First-principles data

compound; case; functional; remark; log10(kf/s⁻¹) at 100 °C starting from the adsorbed pre-reaction complex; log10(kf/s⁻¹) at 200 °C starting from the adsorbed pre-reaction complex; log10(kf/s⁻¹) at 300 °C starting from the adsorbed pre-reaction complex; log10(kf/s⁻¹) at 400 °C starting from the adsorbed pre-reaction complex
(101) face of α-cristobalite (SiO2) bearing 4.9 single silanols (≡Si–OH) per square nanometre; "reaction Zr-O-H* + LaCp3 → Zr-O-La(C5H5)2* + CpH (next cycle's ligand exchange; following O-H* + ZrCl4 → O-ZrCl3* + HCl and then O-ZrCl3* + H2O → O-ZrCl2(OH)* + HCl and then O-ZrCl2(OH)* + H2O → O-ZrCl(OH)2* + HCl and then O-ZrCl(OH)2* + H2O → O-Zr(OH)3* + HCl; the grafted Zr is bonded to one O and one OH of the surface), 1.63 nm² cell"; transition-state theory on HSE06-D3(BJ)//r²SCAN+rVV10; "r2SCAN+rVV10 missed its lab check on barriers; the products lie above the transition state"; 4.4; 6.2; 7.4; 8.2